Calculated properties

Ag2Al2TeS3 [C2, #5] was studied in DFT (r2SCAN), where its electron mass in a direction 30° away from the perpendicular to the b–c plane equals 0.22 m₀, its electron effective mass along a direction 30° from [001] equals 0.25 m₀ and its electron effective mass me* along the b direction equals 0.26 m₀.

Within DFT (r2SCAN), Ca2Pd(PO4)2 [C2/m] is found to have an electron effective mass me* along the b direction of 0.83 m₀.